DFT results

Task: estimate the DFT (r2SCAN) result for a defect pair of Ga incorporated on the Al sublattice and Ga incorporated on the Al sublattice in wurtzite AlN (net charge 0 e) (remark: such values missed their lab check).
Answer: initial-state N 1s core-level binding energy shift relative to the pristine crystal for an atom 1.2 Å from the defect center 0.37 eV, initial-state N 1s core-level binding energy shift relative to the pristine crystal for an atom 2.1 Å from the defect center 0.19 eV, initial-state N 1s core-level shift (CLS) in binding energy vs. pristine bulk, mean over 2 atoms 2.5 Å from the defect centre 0.18 eV, initial-state N 1s core-level shift (CLS) in binding energy vs. pristine bulk, mean over 2 atoms 3.1 Å from the defect centre 0.16 eV, initial-state N 1s core-level binding energy shift relative to the pristine crystal for an atom 3.3 Å from the defect center 0.18 eV and initial-state N 1s core-level binding energy shift relative to the pristine crystal for an atom 4.4 Å from the defect center 0.02 eV